Computed values

monoclinic hafnium dioxide, N_i–N_i complex, charge +4, Ci symmetry, local vibrational mode: the highest of 5, shared by the defect's N and N
functional: RPBE at r2SCAN's lattice
remark: its lab check passed, but had no case like this
harmonic frequency ω: 996 cm⁻¹

elemental silicon, C_Si–H_i complex, charge 0, spin 1/2, about C3v symmetry, nucleus: Si with 4 Si at 2.31 to 2.35 Å, 2.31 Å from the atom with the most spin, mean of 3 alike
functional: PBEsol on HSE06 geometries
remark: the isotropic part lacks core polarization
²⁹Si isotropic hyperfine coupling constant: 8.38 MHz
anisotropic HF interaction constant b for ²⁹Si (defined by A∥ = a + 2b): 0.91 MHz

amorphous In2O3, In atom (bonded to 6 O; 3.97 Å from the defect) at an O vacancy holding one H (charge +1; as H on metal; the missing O was bonded to 3 In; nearest metals In at 1.9 Å, In at 2.0 Å, In at 2.9 Å, In at 3.6 Å and In at 3.7 Å)
functional: r²SCAN
remark: not checked against measurements; a learned potential made the glass; without the cell's charged background, about 0.2 eV higher per unit of positive charge; with the core hole its sign may differ
initial-state indium 1s core-electron binding energy minus its mean value in the film without defects: -0.35 eV
initial-state In 1s core-level binding energy shift relative to the same atom in the defect-free structure: 0.10 eV

InGaZnO4 (amorphous, low density, 4.75 g/cm³), Ga atom (bonded to 4 O at 1.84 to 1.93 Å), defect-free, quenched sample 2
functional: r2SCAN with semicore states
remark: such values missed their lab check; a learned potential made the glass
⁷¹Ga C_Q: 38.4 MHz

OH-terminated amorphous SiO2 (4.1 OH nm⁻²), PH3 adsorbed, 1.45 nm² cell
functional: transition-state theory on HSE06-D3(BJ)//r2SCAN+rVV10
remark: not checked against measurements; one patch of a glass that a learned potential made; the slab has a lower form
Arrhenius activation energy for molecular desorption (250 °C): 0.44 eV
log10 of the molecular desorption rate constant in s⁻¹ at 150 °C: 9.5
log10 of the molecular desorption rate constant in s⁻¹ at 250 °C: 10.5
log10 of the molecular desorption rate constant in s⁻¹ at 350 °C: 11.2
log10 of the molecular desorption rate constant in s⁻¹ at 450 °C: 11.6

OH-terminated amorphous Al2O3 (7.2 OH nm⁻²), reaction O-H* + GeCl4 → O-GeCl3* + HCl, 1.11 nm² cell, gas at 10 Pa
functional: transition-state theory on HSE06-D3(BJ)//r2SCAN+rVV10
remark: r2SCAN+rVV10 missed its lab check on sticking probabilities; includes a surface proton's move; one patch of a glass that a learned potential made; the slab has a lower form
base-10 logarithm of the per-site net rate in s⁻¹ at 150 °C, assuming no competing reactions: 4.2
base-10 logarithm of the per-site net rate in s⁻¹ at 250 °C, assuming no competing reactions: 4.2
base-10 logarithm of the per-site net rate in s⁻¹ at 350 °C, assuming no competing reactions: 4.0
base-10 logarithm of the per-site net rate in s⁻¹ at 450 °C, assuming no competing reactions: 3.6

β-trisilicon tetranitride (space group P63/m), Sb_N, on the N site with 3 Si neighbours at a mean 1.74 Å, net spin 1 μB at charge +1 and 0 μB at charge 0
functional: r2SCAN + one-dimensional multiphonon theory with HSE06 coupling
remark: it has rearranged away from the named sites; one charge is never the lowest (negative U); from an extrapolated curve; other routes probably dominate; such values missed their lab check badly, and real capture can be far faster
direct multiphonon-emission cross section for valence-band hole capture at 300 K, q = 0: 4.8e-18 cm²

hexagonal carborundum (space group P63mc), Na_i at the C-terminated core of the 90° Shockley partial of a basal-plane dislocation, 4H polytype, Burgers vector 1/3⟨1-100⟩, line along ⟨11-20⟩, glide plane (0001), core structure: glide set, with the double-period reconstruction, one defect per 12.3 Å of line
functional: HSE06 on r2SCAN geometries
remark: not checked against measurements
lowest-formation-energy charge state in the dislocation core, E_F at midgap: 1 e
most stable charge state in the bulk with the Fermi level at mid-gap: 1 e
(+1/0) transition level above the bulk valence band maximum for the defect at the dislocation core: 1.76 eV
(0/-1) transition level above the bulk valence band maximum for the defect at the dislocation core: 1.83 eV

gaseous HCOF, name: formyl fluoride
functional: binary-encounter-Bethe (BEB) theory on Hartree-Fock orbitals with an ωB97M-V threshold
remark: not checked against measurements
rate coefficient for ionization by electron impact (Maxwell–Boltzmann distribution, k_BT_e = 2 eV): 1.8e-17 m³/s
rate coefficient for ionization by electron impact (Maxwell–Boltzmann distribution, k_BT_e = 3 eV): 2.4e-16 m³/s
rate coefficient for ionization by electron impact (Maxwell–Boltzmann distribution, k_BT_e = 5 eV): 2.3e-15 m³/s
rate coefficient for ionization by electron impact (Maxwell–Boltzmann distribution, k_BT_e = 10 eV): 1.7e-14 m³/s

CHC adsorbed on Mo/N-terminated β-Mo2N(001)
functional: RPBE//rev-vdW-DF2
remark: the same calculation in rev-vdW-DF2 missed its lab check
formation energy (reference species: CH4(g), H2(g)): 2.85 eV

interstitial O at the metastable form of the coincidence interface of Si-terminated NiSi2(111) with O-terminated α-quartz SiO2(0001), one solute atom per 0.88 nm², matched at 7:4 surface cells, rotated by 19.1°, SiO2 strained by 2.4% and 2.4%
functional: GGA-PBEsol
remark: not checked against measurements; an idealized interface, with no sites tried inside the SiO2; the partner has distorted; the clean interface may be only metastable
energy of the solute at its most stable segregation site minus that at an interstitial site in bulk NiSi2: -3.15 eV

Ru(cyclo[CCHCHCHCHCH])(chd) adsorbed on Ru(0001) precovered with 1.3 C6H6 per nm², 1.59 nm² cell, chd: 1,3-cyclohexadiene
functional: r2SCAN+rVV10//rev-vdW-DF2
remark: the same calculation in rev-vdW-DF2 missed its lab check on clean surfaces
E_f [reference phases: Ru(s), CH4(g), H2(g)]: 12.02 eV
coverage-induced change in adsorption energy from the clean surface (positive if weaker): 0.60 eV

B substituting for Si at the coincidence interface of tetragonal MoSi2(110) with Ta-terminated WC-type TaN(0001), one solute atom per 0.71 nm², matched at 4:9 surface cells, rotated by 0.1°, TaN strained by 2.8% and 2.5%
functional: GGA-PBEsol
remark: the same calculation in r2SCAN missed its lab check; an idealized interface, with no sites tried inside the TaN; the conductor would break within itself first
change in Griffith work of interfacial separation per solute atom (Rice-Wang, negative if embrittling), solute on the MoSi2 fracture surface: 0.99 eV

bond-breaking step CH3CH2OH* → CH2CH2OH* + H* on fluorine-precovered molybdenum (110), 10.7 F nm⁻², 1.12 nm² cell
functional: rev-vdW-DF2
remark: this method missed its lab check on clean surfaces' barriers; the layer has a lower arrangement that the search missed; the layer rearranges into a higher form than its reference, and a lower one may exist; any barrier to entering the layer is left out
E_TS relative to the gas-phase reactant: -0.33 eV

electron-induced loss of a singly charged oxygen cation from gas-phase PO2F leaving neutral POF and 2 free electrons
functional: PBE0-D3(BJ)//ωB97X-D3(BJ)
remark: not checked against measurements
minimum energy thermochemically required for the reaction at 0 K: 18.50 eV

w-AlN:La with La at 33.3% of cation sites, (0001) film at -3% biaxial strain, one quasi-random Al32La16N48 cell
functional: DFT-LDA
remark: the same calculation in r2SCAN+rVV10 missed its lab check
in-plane optical dielectric constant (perpendicular to c): 6.74
ion-clamped dielectric constant parallel to c: 6.79